First-principles data

When the step in which adsorbed CH2CNCH and adsorbed O react to give adsorbed CH2CNC and adsorbed OH on Ir(111) is calculated with optB88-vdW//rev-vdW-DF2 (remark: the same calculation in rev-vdW-DF2 missed its lab check), the activation barrier from the separately adsorbed reactants is 1.58 eV. We ran RPBE//rev-vdW-DF2 on the step in which adsorbed CH3CO and adsorbed O react to give adsorbed CH2CO and adsorbed OH on W(110) and found that its activation barrier from the separately adsorbed reactants is 1.60 eV. When the reaction Rh(hfac)(CO)2* + H* → Rh(CO)2* + Hhfac* on Rh(111) (Hhfac: hexafluoroacetylacetone (enol), hfac: hexafluoroacetylacetonate) is calculated with r²SCAN+rVV10//rev-vdW-DF2 (remark: the same calculation in rev-vdW-DF2 missed its lab check; the saddle is only one stage's, and another may be higher; DFT didn't follow the whole path; the slab's lower magnetic state isn't used), the activation barrier from the separately adsorbed reactants is 1.45 eV. We ran rev-vdW-DF2 on the reaction Mo((CH3)3CN)2(N(CH3)2)2(NH)* + H* → Mo((CH3)3CN)2(N(CH3)2)(NH)* + HN(CH3)2* on Mo/N-terminated β-Mo2N(001) (remark: this method missed its lab check) and found that its activation barrier from the separately adsorbed reactants is 1.62 eV. When the surface step HI* + O* → OH* + I* over Si-terminated MoSi2(112) (tetragonal phase) is calculated with r²SCAN+rVV10//rev-vdW-DF2 (remark: the same calculation in rev-vdW-DF2 missed its lab check; the surface itself rearranges; the top lies below the separated reactants or products), the activation barrier from the separately adsorbed reactants is -0.07 eV. We ran RPBE//rev-vdW-DF2 on the reaction cyclo[CCHCHCHCHCH]* + O* → cyclo[CCCHCHCHCH]* + OH* on Ru(10-11) and found that its activation barrier from the separately adsorbed reactants is 1.58 eV. When the reaction MoO2Br2* + B* → MoO2Br* + BBr* on Mo(110) is calculated with optB88-vdW//rev-vdW-DF2 (remark: the same calculation in rev-vdW-DF2 missed its lab check), the activation barrier from the separately adsorbed reactants is 1.03 eV. We ran rev-vdW-DF2 on the reaction MoI2* + H* → MoI* + HI* on Si-terminated Mo3Si(110) (remark: this method missed its lab check; probably too high; only an estimate, as no saddle converged) and found that its activation barrier from the separately adsorbed reactants is 1.77 eV.